Calculated properties

O vacancy near the interface of ZrO2/SiO2 on the Si(001) substrate, depth 0.1 Å into a-ZrO2 from the second SiO2–ZrO2 interface (interface 3), mixed 1 Si + 2 Zr coordination; HSE06 hybrid DFT (remark: one site in one model); spin-only total magnetic moment of the supercell, charge state 0: 0.00 μ_B; closest Si···Zr approach across the vacancy at charge state 0: 3.00 angstrom
C interstitial near the SiO2/4H-SiC(11-20) interface, 1.3 Å into the amorphous SiO2 from interface 2, bonded to 1 C + 1 H + 1 O + 1 Si at charge +2, bonded to 1 O + 2 Si at charge -2; HSE06 hybrid DFT (remark: one site in one model; the defect moves or rebonds away from this site); spin-only total magnetic moment of the supercell, charge state +2: 0.00 μ_B; C–H bond length, the shortest bond of the C atom, in charge state +2: 1.088 angstrom; IAO-based partial atomic charge on C at total charge +2: -0.24 e
Ga substituting for Si near the SiO2/Al0.25Ga0.75N interfaces on both polar faces, amorphous SiO2 on Al0.25Ga0.75N(0001) (metal polarity), interface 1, 1.8 Å into the SiO2, O coordination 4; HSE06 hybrid DFT (remark: one site in one model); spin-only total magnetic moment of the supercell, charge state +1: 0.00 μ_B; Ga–O bond length, the shortest bond of the Ga atom, in charge state +1: 1.741 angstrom; IAO-based partial atomic charge on Ga at total charge +1: 1.24 e
vacancy on the Ga site near the interface of Si3N4 on both polar surfaces of Al0.25Ga0.75N, interface 2: N-polar Al0.25Ga0.75N(000-1) against Si3N4, site 3.9 Å into Al0.25Ga0.75N with 4 N neighbours; HSE06 hybrid DFT (remark: one site in one model; the defect moves or rebonds away from this site); spin-only total magnetic moment of the supercell, charge state +2: 1 μ_B; shortest N-N distance across the vacancy in charge state +2: 1.42 angstrom; highest Hirshfeld atomic spin density, on N, q = +2: 0.59 μ_B
C_O-H complex near the amorphous Al2O3/bixbyite In2O3(001) interface, within non-crystalline Al2O3, 0.4 Å from interface no. 1; HSE06 hybrid DFT (remark: one site in one model); spin-only total magnetic moment of the supercell, charge state +2: 1 μ_B; highest Hirshfeld atomic spin density, on C, q = +2: 0.36 μ_B
interstitial H near the interface of amorphous Al2O3 on amorphous SiO2, 4.3 Å into the amorphous SiO2 from interface 2, bonded to 1 O at charge +1, bonded to 1 Si at charge -1; HSE06 hybrid DFT (remark: one site in one model); spin-only total magnetic moment of the supercell, charge state -1: 0.00 μ_B; H–Si bond length, the shortest bond of the H atom, in charge state -1: 1.476 angstrom; IAO-based partial atomic charge on H at total charge -1: -0.21 e
an In vacancy near the interface of Al2O3 on In0.5Ga0.5As(110), 2.6 Å into the In0.5Ga0.5As from interface 2, the lower (110) face of In0.5Ga0.5As against Al2O3, at a site bonded to 4 As; HSE06 hybrid DFT (remark: one site in one model; the defect moves or rebonds away from this site); spin-only total magnetic moment of the supercell, charge state -1: 0.00 μ_B; shortest As-As distance across the vacancy in charge state -1: 3.42 angstrom
N-decorated regular Si-Si bond near the SiO2/Si(001) interface, within non-crystalline SiO2, 0.2 Å from interface no. 2; HSE06 hybrid DFT (remark: one site in one model; its rebonding leaves an atom further out short of a bond); spin-only total magnetic moment of the supercell, charge state -1: 0.00 μ_B; N–Si bond length, the shortest bond of the N atom, in charge state -1: 1.712 angstrom; IAO-based partial atomic charge on N at total charge -1: -1.10 e
O_i near the o-HfO2(100)/a-SiO2 interface, host a-SiO2, depth from interface 1: 1.2 Å, bonded neighbors: 2 O at q = +2, 1 Hf and 1 Si at q = -2; HSE06 hybrid DFT (remark: one site in one model; the defect moves or rebonds away from this site; its depth differs with its charge); spin-only total magnetic moment of the supercell, charge state +1: 1 μ_B; closest-neighbor bond length of the O atom, to another O, charge state +1: 1.322 angstrom; IAO-based partial atomic charge on O at total charge +1: -0.16 e; highest Hirshfeld atomic spin density, on O, q = +1: 0.69 μ_B
N3≡Si• + NH2 near the polar-face Si3N4/GaN interface, 1.0 Å from the N-face GaN (000-1) interface (interface 2) into the amorphous Si3N4; HSE06 hybrid DFT (remark: one site in one model); spin-only total magnetic moment of the supercell, charge state +1: 1 μ_B; highest Hirshfeld atomic spin density, on N, q = +1: 0.75 μ_B
O_i near the HfO2/GaN(0001) interface, 5.4 Å into the GaN from interface 2, the N face, (000-1), of GaN against HfO2, bonded to 4 Ga at charge +2, bonded to 2 Ga + 1 N at charge 0; HSE06 hybrid DFT (remark: one site in one model; the defect moves or rebonds away from this site); spin-only total magnetic moment of the supercell, charge state +1: 1 μ_B; O–Ga bond length, the shortest bond of the O atom, in charge state +1: 2.006 angstrom; IAO-based partial atomic charge on O at total charge +1: -0.70 e; highest Hirshfeld atomic spin density, on N, q = +1: 0.39 μ_B
Pt-substitutional Nb in freestanding ML 1T-PtS2; HSE06 hybrid DFT (remark: such sites, shapes and spins missed their lab check); N_↑ − N_↓ (q = +1): 0.0 μ_B; shortest Nb–S bond length, charge state +1: 2.37 angstrom; net atomic charge of Nb from Bader analysis, charge state +1: 2.06 e; N_↑ − N_↓ (q = 0): 1 μ_B; shortest Nb–S bond length, charge state 0: 2.37 angstrom; net atomic charge of Nb from Bader analysis, charge state 0: 1.90 e
near-interfacial V_Si center in an Al2O3-on-Si(001) stack, 8.6 Å into the Si from interface 2, the lower (001) face of Si against Al2O3, at a site bonded to 4 Si; HSE06 hybrid DFT (remark: one site in one model); spin-only total magnetic moment of the supercell, charge state +2: 0.00 μ_B; shortest Si-Si distance across the vacancy in charge state +2: 3.74 angstrom
substitutional Al on an Zn site near the amorphous Al2O3/amorphous InGaZn4O7 interface, 1.5 Å deep in the a-InGaZn4O7 layer measured from interface 2, bonded to 4 O; HSE06 hybrid DFT (remark: one site in one model); spin-only total magnetic moment of the supercell, charge state +1: 0.00 μ_B; Al–O bond length, the shortest bond of the Al atom, in charge state +1: 1.757 angstrom; IAO-based partial atomic charge on Al at total charge +1: 1.29 e
•In≡P2O dangling bond with an added F, near the Al2O3/InP(001) interface with In termination, 0.4 Å into InP from interface 1 (cation-terminated top (001) face of InP, in contact with Al2O3); HSE06 hybrid DFT (remark: one site in one model; the passivant also bonds to other atoms); spin-only total magnetic moment of the supercell, charge state 0: 0.00 μ_B; F–In bond length, the shortest bond of the F atom, in charge state 0: 2.182 angstrom; IAO-based partial atomic charge on F at total charge 0: -0.56 e
Zn on Si's site near the interface of amorphous SiO2 on amorphous InGaZnO4, 0.8 Å into the amorphous SiO2 from interface 2, at a site bonded to 4 O; HSE06 hybrid DFT (remark: one site in one model); spin-only total magnetic moment of the supercell, charge state 0: 0.00 μ_B; Zn–O bond length, the shortest bond of the Zn atom, in charge state 0: 1.903 angstrom; IAO-based partial atomic charge on Zn at total charge 0: 1.55 e